Ru(acac)2(CO)2 adsorbed on Al-terminated RuAl(100) precovered with 14.9 Al per nm², 1.61 nm² cell, acac: acetylacetonate
functional: rev-vdW-DF2
remark: the program warned about an electronic state; an adsorbed state may be short-lived; the layer is metastable
shortest Ru-Al distance (adsorbate Ru, surface Al): 3.03 Å
shortest O-Al distance (adsorbate O, surface Al): 1.82 Å
shortest C-Al distance (adsorbate C, surface Al): 2.12 Å
longest C–C bond in the adsorbed species: 1.51 Å
longest ruthenium-oxygen bond length in the adsorbate: 2.19 Å
longest carbon-oxygen bond length in the adsorbate: 1.45 Å